Crystal  Space group  Case  Functional  Average volume per atom [Å³ per atom]
V5Ge  Cmmm  at 10 GPa  r²SCAN  12.7